First-principles data

CH3C(C)C(CH2)(CH3)O* → CH3C(C)C(CH)(CH3)O* + H* on Ru(0001) was studied in harmonic transition-state theory on RPBE//rev-vdW-DF2, where its 200 °C forward rate constant, log10(k/s⁻¹) equals 7.6, its 300 °C forward rate constant, log10(k/s⁻¹) equals 8.5, its 400 °C forward rate constant, log10(k/s⁻¹) equals 9.2 and its log10 of the site-normalized backward rate constant in s⁻¹ at unit coverages, 300 °C equals 6.7.